1. ScTaB4 (Immm): r²SCAN room-temperature resistivity 7.1 μΩ-cm
2. Ti2InN MAX phase: r²SCAN room-temperature resistivity 33.7 μΩ-cm